Simulation summary

* Al$_{2}$PAs (space group R$\bar{3}$m), (11$\bar{2}$0) surface, t$_{film}$ = 9.1 Å: RPBE DOS within ~0.2 eV of E$_{F}$ 0.343 states/eV per atom
* NiPtV (space group Imm2), (0 1 0) surface, t$_{film}$ = 11.0 Å: GGA-PBE DOS within ~0.2 eV of E$_{F}$ 1.274 states/eV per atom
* Sc$_{2}$CN (space group P4/mmm), (1 1 0) surface, t$_{film}$ = 4.6 Å: GGA-PBE DOS within ~0.2 eV of E$_{F}$ 0.572 states/eV per atom
* D022 VAl3 (space group I4/mmm), (100) surface, 7.5 Å film: GGA-PBEsol DOS within ~0.2 eV of E$_{F}$ 0.640 states/eV per atom, spin polarization near E$_{F}$ -8.45 %, highest spin moment of any atom 0.952 Bohr magnetons
* NiPt$_{2}$CoSi$_{2}$ (space group R3m), (11$\bar{2}$0) surface, t$_{film}$ = 5.8 Å: DFT-LDA DOS within ~0.2 eV of E$_{F}$ 0.832 states/eV per atom
* Ni₂CeGe₂ (space group I4/mmm, tetragonal), (100) facet, 4.1 Å film: GGA-PBEsol DOS within ~0.2 eV of E$_{F}$ 1.888 states/eV per atom, spin polarization near E$_{F}$ 47.61 %, highest spin moment of any atom 0.530 Bohr magnetons
* NiCu2 (space group C2/m), (110) surface, 9.9 Å film: GGA-PBEsol (remark: doubtful) DOS within ~0.2 eV of E$_{F}$ 0.702 states/eV per atom
* anti-CdI2-type silver subfluoride, (11$\bar{2}$0) surface, t$_{film}$ = 4.4 Å: DFT-LDA DOS within ~0.2 eV of E$_{F}$ 0.257 states/eV per atom
* bcc iron, (1 1 0) surface, t$_{film}$ = 7.9 Å: GGA-PBEsol DOS within ~0.2 eV of E$_{F}$ 1.240 states/eV per atom, spin polarization near E$_{F}$ 21.08 %, highest spin moment of any atom 2.422 Bohr magnetons
* CoRh, slab model of the (100) surface, film thickness ca. 8 Å, {0001} surface in the underlying hexagonal setting, Ru substitution at the outermost Co positions: GGA-PBE DOS within ~0.2 eV of E$_{F}$ 1.528 states/eV per atom, spin polarization near E$_{F}$ 8.24 %, highest spin moment of any atom 1.418 Bohr magnetons
* MoVAs$_{2}$ (space group P$\bar{3}$m1), (10$\bar{1}$0) surface, t$_{film}$ = 8.6 Å: GGA-PBE DOS within ~0.2 eV of E$_{F}$ 0.955 states/eV per atom
* ZnAu$_{3}$ (space group Pm$\bar{3}$m), (1 1 1) surface, t$_{film}$ = 9.3 Å: GGA-PBE (remark: doubtful: the k-mesh, or the interpolation on it, may be too coarse) DOS within ~0.2 eV of E$_{F}$ 0.229 states/eV per atom
* NiCoFe (space group I4mm), (1 0 0) surface, t$_{film}$ = 6.1 Å: GGA-PBEsol DOS within ~0.2 eV of E$_{F}$ 1.020 states/eV per atom, spin polarization near E$_{F}$ -66.91 %, highest spin moment of any atom 2.855 Bohr magnetons
* MoNaO$_{2}$ (space group R$\bar{3}$m), (11$\bar{2}$0) surface, t$_{film}$ = 4.2 Å: r2SCAN meta-GGA DOS within ~0.2 eV of E$_{F}$ 0.535 states/eV per atom
* 1T-tantalum disulfide, two-dimensional crystal, 3L: LDA (VWN) DOS within ~0.2 eV of E$_{F}$ 0.493 states/eV per atom
* MoPt2-type Pt$_{2}$V: GGA-PBEsol DOS within ~0.2 eV of E$_{F}$ 0.680 states/eV per atom, average electron speed at the Fermi level 4.672 10⁵ m/s